compound; space group; system; theory; result; lab value
Be2Ru; P-62m; -; r²SCAN; E_f -0.4 eV atom⁻¹; -
BaSb3Te4; Pm-3m; wavelength: 633, thickness: 10; PBEsol, for the best-conducting or the mean polarisation; lowest plasmon energy (best-conducting or mean polarization) 4.11 eV; -
HfMgS4Tl2; I-42m; -; r2SCAN+rVV10; calculated E_gap 1.7 eV; -
Ba2LaO6Ta; R-3; -; a calculation of effective masses (r2SCAN on HSE06's structure, without spin-orbit coupling); "average effective mass of holes 2.91 mₑ; m*_DOS,e 2.12 mₑ; electron effective mass in the lightest direction 0.91 mₑ; heaviest principal electron mass 0.94 mₑ; CB to CB+1 separation ΔE at the CBM k-point 0.13 eV; hole density-of-states effective mass 10.65 mₑ"; -
ReV; Pm-3m; -; GGA-PBEsol; "phonon contribution to the resistivity at T = 300 K along the best-conducting axis 9.22 μΩ cm; ratio of the resistivity along the least conductive direction to that along the most conductive 1.00; ρ(300 K) for 8 nm × 8 nm wire 21.3 μΩ cm"; -
Mo2NSi3Ti3; P63/mcm; -; r²SCAN; V/N 13 Å^3/atom; -
MgAlSi; Pnma; -; GGA-PBE; V/N 18 Å^3/atom; -
zinc hexathiohypodiphosphate; C2/m; -; HSE06+D3; magnetic moment 0.0 μB/atom; -
BaSe4SnTl2; I-42m; -; r²SCAN; "high-frequency dielectric constant 7.54; minimum optical vibrational frequency 22 cm-1; highest zone-centre vibrational frequency including the LO shift 227 cm-1; barium vibration frequency with the remaining atoms frozen 79 cm-1"; -
N3TiZr2; P-3m1; -; linear response in PBEsol; electron-phonon coupling strength 0.68; -
AmCl3; P63/m; -; r²SCAN; magnetic moment 1.5 μB/atom; -
InBi; P4/nmm; -; r2SCAN+rVV10; calculated E_gap 0.0 eV; -
HLaLi2O3; P21/m; -; r²SCAN; "high-frequency dielectric constant 3.25; lowest Γ-point optical vibrational wavenumber 100 cm-1; highest zone-centre vibrational frequency including the LO shift 3758 cm-1"; -
Ga3Si6Tc5Zn; C2; gap: G0W0, wavelength: 589, thickness: 500; r2SCAN with independent particles and G0W0's gap, at long wavelengths; "long-wavelength refractive index (IPA) 4.61; independent-particle birefringence Δn in the long-wavelength limit 0.394"; -
Cu2O4Sr; Fmmm; -; r²SCAN; calculated E_g^dir 1.27 eV; -
full-Heusler Co2FeSi; -; -; r2SCAN, from the Fermi surface; ⟨ω_p⟩ 6.30 eV; -
Na2Nb3O6; P-62m; -; r²SCAN; magnetic moment 0.0 μB/atom; -
CaSnO3; Pnma; temperature: 300; Boltzmann equation in r2SCAN; "average lattice thermal conductivity at 300 K (r2SCAN) 7.09 W/m·K; lattice thermal conductivity along the least conductive direction at 300 K (BTE, r2SCAN) 6.82 W/m·K; lattice thermal conductivity anisotropy ratio κ_max/κ_min at 300 K (BTE, r2SCAN) 1.09; mean relative phonon linewidth at 300 K (BTE, r2SCAN) 1.9 %; coherence fraction κ_C/(κ_P + κ_C) at 300 K from r2SCAN BTE calculations 7 %"; thermal conductivity 0.0333 W/(cm K) (338.6 K, specimen density 5.08 g/cm3, 0.57% water absorption)
BaPd2Sn2; P4/nmm; -; r²SCAN; "solar-weighted absorptance of a planar surface 36 %; plasmonic figure of merit −ε′/ε″ at 532 nm 0.92; optical reflectance for 532 nm light 60 %; luminous transmittance in daylight (10 nm film) 46 %"; -
AgGeMg2; Fm-3m; -; r²SCAN; "ρ_calc 5.16 g cm⁻³; signed distance to the hull of all other phases (positive above) 142 meV atom⁻¹; cohesive energy (E_coh) 2.66 eV atom⁻¹; electronic density of states at the Fermi level N(E_F) 0.29 per eV per atom"; -
Ac4Ir3; I-43d; -; r²SCAN; "ρ_calc 12.26 g cm⁻³; signed distance to the hull of all other phases (positive above) 7 meV atom⁻¹; cohesive energy (E_coh) 5.73 eV atom⁻¹; electronic density of states at the Fermi level N(E_F) 0.59 per eV per atom"; -
LiNbI2Cl6; P2/m; -; HSE; calculated E_g^dir 1.64 eV; -
Ga5Pd3Si; Imm2; -; r²SCAN; V/N 17 Å^3/atom; -
Al6P8SiY; P3m1; -; r²SCAN; "ρ_calc 2.65 g cm⁻³; signed distance to the hull of all other phases (positive above) 105 meV atom⁻¹; cohesive energy (E_coh) 4.30 eV atom⁻¹; electronic density of states at the Fermi level N(E_F) 0.15 per eV per atom"; -